DFT results

Crystal & Space group & System & Functional & Average outward relaxation of the first-neighbor shell around the defect [angstrom] & Maximum host-atom displacement Δr$_{max}$ [angstrom] \\
\hline
willemite-II trisilicon tetranitride & - & neutral silicon-on-nitrogen antisite (Si$_\text{N}$), 28-atom simulation cell & PBEsol & 0.326 & 0.327 \\
ordered Zr$_{0.5}$Ti$_{0.5}$N & No. 12 & neutral titanium vacancy (V$_\text{Ti}$) (site 2 of 2), 24-atom simulation cell & PBEsol & 0.119 & 0.148 \\
w-boron nitride & - & neutral boron vacancy (V$_\text{B}$), 48-atom simulation cell & r²SCAN & 0.138 & 0.140 \\
CuNiSe$_2$ & No. 156 & neutral selenium-on-copper antisite (Se$_\text{Cu}$) (site 1 of 3), 36-atom simulation cell & r²SCAN & 0.130 & 0.412 \\